Computed values

According to r2SCAN meta-GGA, Ca2VNbO6 (P4/mmm) has a density of states within about 0.2 eV of the Fermi level of 0.245 states/eV per atom, a spin polarisation near the Fermi level of 84.45 % and a largest spin moment on one atom of 1.606 μB.

According to revTPSS, trigonal C5Ge3Si5Sn3 (P3m1) has a density of states within about 0.4 eV of the Fermi level of 0.165 states/eV per atom.